First-principles data

Crystal  Space group  Method  E$_{coh}$ (DMC) [eV/atom]  expt.
C5H10N2F2  C2/c  diffusion Monte Carlo on cohesion (with LDA's fixed nodes)  4.24  -
As$_2$Te$_5$  No. 43  diffusion Monte Carlo on cohesion (with LDA's fixed nodes)  2.37  -
α-lithium boron nitride  -  diffusion Monte Carlo on cohesion (with LDA's fixed nodes)  4.40  -
strontium oxychloride  No. 186  diffusion Monte Carlo on cohesion (with LDA's fixed nodes)  4.54  -
RbKS  Pnma  diffusion Monte Carlo on cohesion (with LDA's fixed nodes)  2.83  -
MgAl$_2$SiN$_4$  No. 31  diffusion Monte Carlo on cohesion (with LDA's fixed nodes)  5.60  -
4H-SiC  P63mc  diffusion Monte Carlo on cohesion (with LDA's fixed nodes)  6.52  SiC (zincblende, F-43m): cohesive energy 6.15 eV per atom
calcium selenite  No. 4  diffusion Monte Carlo on cohesion (with LDA's fixed nodes)  4.53  -